Compound; Case; Functional; Remark; Result
gas-phase ion-pair formation e⁻ + MgH(OEt) → MgH⁺ + OEt⁻ + e⁻; -; CCSD(T)//ωB97X-D3(BJ); not checked against measurements; thermochemical threshold energy at 0 K 9.54 eV
InGaZnO4 (amorphous, quench rate = 270 K/ps); "Ga atom (bonded to 5 O; 3.80 Å from the defect) at an O vacancy (charge +2; the missing O was bonded to 1 In and 2 Ga; nearest metals Ga at 2.1 Å, In at 2.2 Å, Ga at 2.4 Å, Zn at 3.0 Å and Ga at 3.0 Å)"; HSE06 on r2SCAN geometries; "such values missed their lab check; a learned potential made the glass; includes a lasting rearrangement of the glass"; quadrupole coupling C_Q of ⁷¹Ga -20.4 MHz